Computed values

[r2SCAN meta-GGA] SnNi5Sc6 (space group Cmmm): nearest neighbours (Sc–Ni) = 2.69 Å, nearest neighbours (Sc–Sn) = 2.87 Å
[r2SCAN meta-GGA] PdVNb (space group P-1): nearest neighbours (V–V) = 2.51 Å, nearest neighbours (Pd–Pd) = 2.65 Å, nearest neighbours (Nb–V) = 2.68 Å
[r2SCAN+U] Rb2GaNpBr6 (space group P21/c): nearest neighbours (Np–Br) = 2.90 Å, nearest neighbours (Ga–Br) = 3.07 Å, nearest neighbours (Rb–Br) = 3.45 Å
[r2SCAN meta-GGA] SnHfBiO6 (space group P42nm): nearest neighbours (Hf–O) = 2.06 Å, nearest neighbours (Sn–O) = 2.06 Å, nearest neighbours (Bi–O) = 2.21 Å
[r2SCAN+rVV10] ZnNa2K2As2 (space group R-3m): nearest neighbours (Zn–As) = 2.27 Å, nearest neighbours (Na–As) = 3.15 Å, nearest neighbours (K–As) = 3.27 Å
[r2SCAN+rVV10] Ag2Cs3I7 (space group I4/mmm): nearest neighbours (Ag–I) = 2.89 Å, nearest neighbours (Cs–I) = 3.80 Å
[r2SCAN meta-GGA] Sr8Rh3RuO16 (space group I-4): nearest neighbours (Ru–O) = 1.92 Å, nearest neighbours (Rh–O) = 1.96 Å, nearest neighbours (Sr–O) = 2.45 Å
[r2SCAN meta-GGA] RhCaP (space group P21/c): nearest neighbours (Rh–P) = 2.25 Å, nearest neighbours (Ca–Rh) = 2.99 Å
[r2SCAN meta-GGA] Ni3Zr2Si5 (space group Ibam): nearest neighbours (Ni–Si) = 2.18 Å, nearest neighbours (Zr–Si) = 2.73 Å
[r2SCAN+rVV10] Y3GeTe2 (space group C2/m): nearest neighbours (Y–Ge) = 2.88 Å, nearest neighbours (Y–Te) = 3.03 Å
[r2SCAN+rVV10] InAlSb2 (space group I-42d): nearest neighbours (Al–Sb) = 2.67 Å, nearest neighbours (In–Sb) = 2.82 Å
[r2SCAN+rVV10] NbNaCs2I6 (space group Fm-3m): nearest neighbours (Nb–I) = 2.85 Å, nearest neighbours (Na–I) = 3.07 Å, nearest neighbours (Cs–I) = 4.18 Å
[r2SCAN meta-GGA] Co5Mn6Ge (space group Cmmm): nearest neighbours (Mn–Co) = 2.45 Å, nearest neighbours (Mn–Ge) = 2.55 Å
[r2SCAN meta-GGA] Ir3ScSi7 (space group R-3c): nearest neighbours (Ir–Si) = 2.42 Å, nearest neighbours (Sc–Ir) = 3.04 Å
[r2SCAN meta-GGA] In4CuMg (space group I4/mcm): nearest neighbours (Mg–Cu) = 2.82 Å, nearest neighbours (Cu–In) = 2.87 Å
[r2SCAN+rVV10] C7H16F3NO3S (space group P-1): nearest neighbours (H–N) = 1.03 Å, nearest neighbours (C–H) = 1.09 Å, nearest neighbours (C–F) = 1.33 Å, nearest neighbours (O–S) = 1.44 Å
[r2SCAN+rVV10] CdTlAsTe3 (space group P21/m): nearest neighbours (As–Te) = 2.64 Å, nearest neighbours (Cd–Te) = 2.81 Å, nearest neighbours (Tl–Te) = 3.39 Å
[r2SCAN meta-GGA] Y3Ge2S (space group Immm): nearest neighbours (Y–S) = 2.85 Å, nearest neighbours (Y–Ge) = 2.88 Å
[r2SCAN meta-GGA] Li4RhSbO6 (space group C2): nearest neighbours (Sb–O) = 1.99 Å, nearest neighbours (Rh–O) = 2.05 Å, nearest neighbours (Li–O) = 2.08 Å
[r2SCAN meta-GGA] NaSi2BO6 (space group C2/c): nearest neighbours (B–O) = 1.47 Å, nearest neighbours (Si–O) = 1.61 Å, nearest neighbours (Na–O) = 2.22 Å
[r2SCAN meta-GGA] Fe2NbHf (space group Fm-3m): nearest neighbours (Hf–Fe) = 2.69 Å, nearest neighbours (Nb–Fe) = 2.69 Å
[r2SCAN meta-GGA] Sc2Ti3Ga4 (space group P21/c): nearest neighbours (Ga–Ga) = 2.50 Å, nearest neighbours (Ti–Ga) = 2.59 Å, nearest neighbours (Sc–Ga) = 2.78 Å
[r2SCAN meta-GGA] ZrCrCuS4 (space group P2/m): nearest neighbours (Cu–S) = 2.37 Å, nearest neighbours (Cr–S) = 2.44 Å, nearest neighbours (Zr–S) = 2.55 Å
[r2SCAN meta-GGA] NiCoHfSi2 (space group I-4m2): nearest neighbours (Co–Si) = 2.24 Å, nearest neighbours (Ni–Si) = 2.24 Å, nearest neighbours (Hf–Si) = 2.88 Å